First-principles data

With HSE06 ΔSCF, we obtain for a Zr atom (bonded to 6 O at 2.03 to 2.23 Å; 2.5 Å from the defect's centre; 1.0 Å into the orthorhombic Hf0.5Zr0.5O2 from the interface) at an O vacancy (charge 0; 0.3 Å into the orthorhombic Hf0.5Zr0.5O2 from the interface) in a stack of amorphous SiO2 with an orthorhombic Hf0.5Zr0.5O2(100) overlayer (remark: atoms' shifts narrowly missed their lab check; one small model of the interface; the alloy is an ordered stand-in) a core-level Zr 3d binding-energy shift (relative to the mean line inside the orthorhombic Hf0.5Zr0.5O2 without the defect) of -0.13 eV. With PBEsol ΔSCF on r2SCAN geometries, we obtain for an O(i)-O(i) pair in HfZrO4 in Pc (polar orthorhombic phase, Hf and Zr in alternate (001) planes, charge +2, on the O site with 2 Hf at 2.04 to 2.13 Å and 1 Zr at 2.17 Å and the O site with 2 Zr at 2.04 to 2.16 Å and 1 Hf at 2.13 Å, atom: Zr with 8 O at 2.08 to 2.39 Å, 2.4 Å from the defect) (remark: such values missed their lab check, which had only other elements) a ΔBE(Zr 3d) vs. defect-free bulk of 0.40 eV. With PBEsol ΔSCF on r2SCAN geometries, we obtain for Pb(Zr) in monoclinic ZrO2 in P2_1/c (charge -2, atom: Zr with 7 O at 1.96 to 2.28 Å, 4.0 Å from the defect) (remark: such values missed their lab check, which had only other elements) a ΔBE(Zr 3d) vs. defect-free bulk of -0.59 eV. With HSE06 ΔSCF, we obtain for a Zr atom (bonded to 1 H at 1.89 Å and 6 O at 2.08 to 2.33 Å; bonded to the added H; 1.6 Å into the amorphous ZrO2 from the interface) at interstitial H (charge -1; 0.3 Å into the amorphous ZrO2 from the interface) in a stack of amorphous ZrO2 on amorphous Al2O3 (remark: atoms' shifts narrowly missed their lab check; one small model of the interface) a ΔEB(Zr 3d) referenced to the average line position inside the a-ZrO2 layer without the defect of -0.53 eV.